{"formula": "ScAl3N4", "sg": "Cm", "xc": "r2SCAN+rVV10", "ΔEf [eV per atom]": -1.66}
{"formula": "ThMo2O8", "sg": "P212121", "case": "(001) surface", "xc": "r2SCAN", "VBM depth below vacuum [eV]": 7.89}
{"formula": "Co2Fe2O3N", "sg": "Cmm2", "xc": "r2SCAN", "compression modulus [GPa]": 155}
{"formula": "Ni8GeSi7", "sg": "P-1", "xc": "r2SCAN", "density ρ [g/cm3]": 6.35, "E_compound − E_competing phases [meV atom⁻¹]": 12, "cohesive energy of the solid [eV per atom]": 5.06, "total DOS at the Fermi energy [per eV per atom]": 0.26}
{"formula": "(001) KMgBi surface", "sg": "P4/nmm", "xc": "r2SCAN+rVV10", "VBM depth below vacuum [eV]": 2.34}
{"formula": "D03 Mn3Si", "xc": "r2SCAN", "calculated band gap [eV]": 0.00, "experiment": "band gap = 0 eV (metallic, no gap)"}
{"formula": "GeI2", "sg": "P-3m1", "xc": "r2SCAN+D4", "compression modulus [GPa]": 16}
{"formula": "(11-20) NaSc6OsBr12 surface", "sg": "R-3", "xc": "r2SCAN", "CO adsorption energy E_ads from the exchange-correlation functional used in this trial [eV]": -0.51, "bond length of adsorbed CO [Å]": 1.123}
{"formula": "BiS2", "sg": "Cmc21", "xc": "vdW-DF-cx", "cell volume per atom [Å^3/atom]": 23.7}
{"formula": "ThSc3Zr6Pt7Au3Pb7Sn3", "sg": "R3m", "xc": "r2SCAN+rVV10", "ΔEf [eV per atom]": -0.88}
{"formula": "Li3GeBO5", "sg": "P21/c", "xc": "B3LYP", "calculated Eg^dir [eV]": 6.96, "calculated energy gap including spin-orbit interaction [eV]": 6.85, "density ρ [g/cm3]": 3.34}
{"formula": "SrTh4(AsO4)6", "sg": "P1", "xc": "r2SCAN", "ΔEf [eV per atom]": -2.49}